Q: What does r2SCAN+rVV10 give for K₂ZnSnTe₄ (I4̄2m)?
A: The net spin moment is 0.00 μ_B/atom.

Task: estimate the DFT (r2SCAN) result for Hf₁₂Ga₄Sn₅B₁₂ (P321).
Answer: net spin moment 0.00 μ_B/atom

Task: estimate the r2SCANh result for Cu8Cd15BeIn8S32 (P-4).
Answer: net spin moment 0.00 μ_B/atom

Q: What does DFT (r2SCAN) give for Ti₈CN₄ (P4̄m2)?
A: The net spin moment is 0.00 μ_B/atom.

Task: estimate the DFT (r2SCAN) result for Ti₂TaNbC₄ (I4̄m2).
Answer: net spin moment 0.00 μ_B/atom

Q: What does DFT (r2SCAN) give for HfTlB (R3̄m)?
A: The net spin moment is 0.00 μ_B/atom.

Task: estimate the DFT (r2SCAN) result for AlAs₂O₆ (P6₃).
Answer: net spin moment 0.00 μ_B/atom

Q: What does DFT (r2SCAN) give for KBi₇Cu₇RuO₈Se₈ (Pm)?
A: The net spin moment is 0.00 μ_B/atom.